Compound  System  Functional  ⁶⁹Ga quadrupolar coupling constant C$_Q$ [MHz]  Local spin population from Voronoi analysis [electrons]
Ga1 N1  arsenic–manganese complex (AsN–MnGa), charge 0, spin 2, about C3v symmetry, nucleus: Ga with 3 N at 1.93 to 1.94 Å and 1 As at 2.30 Å, 3.86 Å from the atom with the most spin, mean of 3 alike  PBEsol on HSE06 geometries  8.17  0.009